DFT results

[SbOF4(OH)]²⁻ anion in water, octahedral, singlet; B3LYP-D4/C-PCM with 12 explicit outer waters; average antimony–fluorine bond length 1.995 Å; mean Sb=O distance 1.894 Å; mean Sb–O(hydroxido) bond length 1.973 Å; no. of H-bonds donated to outer H₂O 1; number of solute–outer water hydrogen bonds with the solute as acceptor 8